First-principles data

Task: estimate the r2SCAN+rVV10 with independent particles and HSE06's gap, where absorption reaches 1 per μm result for Sb2SiS2F6 (space group C2).
Answer: photon energy at which absorption reaches 1 per μm 3.51 eV

Q: What does r2SCAN with independent particles and optB86b-vdW's gap, where absorption reaches 1 per μm give for BrI$_{3}$Te (space group Immm) (remark: by direct transitions alone, 0.27 eV above the indirect gap)?
A: The photon energy at which absorption reaches 1 per μm is 0.50 eV.

Q: What does r2SCAN with independent particles and HSE06's gap, where absorption reaches 1 per μm give for brannerite-type cadmium metavanadate (gap: HSE06, wavelength: 589, thickness: 500) (remark: by direct transitions alone, 0.08 eV above the indirect gap)?
A: The photon energy at which absorption reaches 1 per μm is 3.77 eV.

Task: estimate the an independent-particle absorption spectrum (r2SCAN, shifted to HSE06's gap) result for F$_{5}$Hg$_{4}$Sc (space group Cmmm) (remark: by direct transitions alone, 1.36 eV above the indirect gap).
Answer: photon energy at which absorption reaches 1 per μm 2.21 eV

Q: What does r2SCAN with independent particles and HSE06's gap, where absorption reaches 1 per μm give for Cd$_{2}$MgMoO$_{6}$ (space group R3) (remark: by direct transitions alone, 0.24 eV above the indirect gap)?
A: The photon energy at which absorption reaches 1 per μm is 3.41 eV.

Task: estimate the r2SCAN with independent particles and r2SCAN's gap, where absorption reaches 1 per μm result for Pb$_{2}$O$_{3}$ (dilead trioxide) (space group R$\bar{3}$) (remark: by direct transitions alone, 0.36 eV above the indirect gap).
Answer: photon energy at which absorption reaches 1 per μm 2.39 eV

Q: What does r2SCAN with independent particles and G0W0's gap, where absorption reaches 1 per μm give for AgNaS (space group P4/nmm) (gap: G0W0, wavelength: 589, thickness: 500)?
A: The photon energy at which absorption reaches 1 per μm is 1.54 eV.

Q: What does r2SCAN+rVV10 with independent particles and r2SCAN+rVV10's gap, where absorption reaches 1 per μm give for Sb$_{2}$Sn$_{2}$Te$_{5}$ (space group P$\bar{3}$m1) (remark: by direct transitions alone, 0.14 eV above the indirect gap)?
A: The photon energy at which absorption reaches 1 per μm is 0.45 eV.

Q: What does r2SCAN with independent particles and HSE06's gap, where absorption reaches 1 per μm give for HgTiO$_{3}$ (mercury titanate) (space group R3c)?
A: The photon energy at which absorption reaches 1 per μm is 3.55 eV.

Q: What does an independent-particle absorption spectrum (r2SCAN+D4, shifted to HSE06's gap) give for BrNbS (space group R3m) (remark: by direct transitions alone, 0.46 eV above the indirect gap)?
A: The photon energy at which absorption reaches 1 per μm is 1.48 eV.

Q: What does r2SCAN with independent particles and r2SCAN's gap, where absorption reaches 1 per μm give for MgIn$_{2}$S$_{4}$ (magnesium thioindate) (space group P$\bar{3}$m1)?
A: The photon energy at which absorption reaches 1 per μm is 2.07 eV.

Task: estimate the r2SCAN with independent particles and HSE06's gap, where absorption reaches 1 per μm result for Br$_{3}$CdIn (space group Pm$\bar{3}$m) (gap: HSE06, wavelength: 589, thickness: 500) (remark: by direct transitions alone, 0.75 eV above the indirect gap).
Answer: photon energy at which absorption reaches 1 per μm 2.74 eV